Calculated properties

At the PBEsol on HSE06 geometries level, Sn at a substitutional site neighboring a vacancy in diamond cubic silicon in Fd-3m (charge -1, spin 1/2, about C2h symmetry, nucleus: Si with 4 Si at 2.36 to 2.39 Å, 3.93 Å from the atom with the most spin, mean of 4 alike) (remark: sensitive to the k-mesh; the isotropic part lacks core polarization) shows a ²⁹Si Fermi contact term of -6.58 MHz and a silicon-29 dipolar hyperfine coupling constant (A∥ − A_iso)/2 of -1.28 MHz.
According to DFT (r2SCAN), the Si self-interstitial in α-quartz silicon dioxide (charge +2, atom: O with 3 Si at 1.74 to 1.78 Å, 1.8 Å from the defect) has an O Bader charge q (ground state) of -1.66 e and a Bader charge difference Δq of O (defective minus pristine crystal) of -0.04 e.
According to scalar-relativistic MP2, an isolated pair of neutral Y and Ru atoms (lowest electronic state found, classical scattering by the repulsive part of the potential, by centre-of-mass energy) (remark: not checked against measurements; less sure, as one determinant describes the pair poorly; far from CCSD(T), as second order isn't enough) has a σMT(E = 100 eV) of 4.41 Å², a σMT(E = 300 eV) of 2.98 Å² and a σMT(E = 1000 eV) of 1.72 Å².
At the LC-ωPBE-D3(BJ)/SMD//B3LYP-D4 with no outer waters level, the aqueous conversion of [Zn(CH4N2S)(H2O)5]²⁺ (octahedral, singlet, ligand bound by 1 S) to [Zn(CH4N2S)(H2O)4]²⁺ (trigonal bipyramidal, singlet, ligand bound by 1 S) (balanced by liquid water; ligand, in any protonation state: thiourea) (remark: not checked against measurements) shows a standard Gibbs energy change (ΔG°, 25 °C) of -5.0 kJ mol⁻¹.
According to PBE0-D4//rev-vdW-DF2, the sublimation Al2(C5H9O2)2(Et)4(s) → Al2(C5H9O2)2(Et)4(g) (C5H9O2 has SMILES [O-]CC1CCCO1) (molecular crystal, SG P21/c, 4 f.u./primitive cell) (remark: the same calculation in rev-vdW-DF2 missed its lab check on differences between like compounds) has a ΔE_sub (static, no vibrations) of 128.1 kJ mol⁻¹, an approximate solid-to-gas enthalpy change at 298 K (static energy change − 2RT) of 123.2 kJ mol⁻¹ and a D4 contribution to ΔE_sub (static) of 131.1 kJ mol⁻¹.
At the r2SCAN+rVV10 level, the reaction GeH4(g) + Cl* → GeH3* + HCl(g) (exchange with a surface group; the two bonds swap partners) at a surface Ge atom next to Si on Si(001)-(2×1):Cl (surface cell area 2.36 nm²) shows a bond distance of the new Ge-Ge bond in the product state of 2.43 Å.
At the a collision-limit estimate on PBE0-D3(BJ) level, the gas-phase reaction Ge(OEt)4 → Ge(OEt)3 + OEt (remark: not checked against measurements) shows an upper-bound log10 k(p→∞) at 200 °C, with k in s⁻¹ of -18.2, an upper-bound log10 k(p→∞) at 300 °C, with k in s⁻¹ of -11.3 and an upper-bound log10 k(p→∞) at 400 °C, with k in s⁻¹ of -6.5.
At the PBEsol ΔSCF on r2SCAN+rVV10 geometries level, a surface Al atom (bonded to 6 Ni and 2 Al, and to N of the adsorbate; 0.2 Å above the adsorbate-free surface's top heavy atom; one of 2 alike) beside intact adsorbed SiH(NMe2)3 on clean NiAl(110) surface (coverage = 1.08/nm2) (remark: its lab check passed, but had no case like this; at best metastable, as a reacted form is lower) shows a ΔEB(Al 2p3/2) relative to the substrate line of 0.27 eV.
At the LAK on r2SCAN geometries level, an O atom (bonded to 3 In and 1 Ga; 2.86 Å from the defect) at interstitial H (charge +1; as a hydroxyl; nearest metals Ga at 2.5 Å, Zn at 2.5 Å, Zn at 2.7 Å, Ga at 2.8 Å and Ga at 3.0 Å) in glassy InGaZnO4 (remark: such values missed their lab check; a learned potential made the glass; includes a lasting rearrangement of the glass) shows a nuclear quadrupole coupling constant C_Q of ¹⁷O of 1.48 MHz.
At the r2SCAN+rVV10 with spin–orbit coupling level, freestanding 2H-WSe2 monolayer with one W vacancy (remark: such values missed their lab check) shows a (+/0) level relative to the valence band maximum of -0.26 eV, a donor ionization energy (+/0) of 1.67 eV, an absolute (+1/0) transition level (vacuum level = 0) of -5.34 eV, an acceptor ionization energy (0/-) of 0.70 eV, a (0/-) level's depth below the conduction band minimum of 0.71 eV and an absolute (0/-1) transition level (vacuum level = 0) of -4.38 eV.
At the ωB97M-V without VV10//ωB97X-D3(BJ) level, gaseous AgCl(CO) (name: carbonylchlorosilver) (remark: not checked against measurements) shows a static isotropic electronic polarizability α_iso of 8.47 Å3.
At the optB86b-vdW on r2SCAN geometries level, substitutional Ni on the Ta site in tantalum hemicarbide (Ta2C) in P-3m1 (remark: not checked against measurements) shows a defect formation energy of dissolved Ni, chemical potentials fixed by bulk Ni and bulk Ta of 2.73 eV.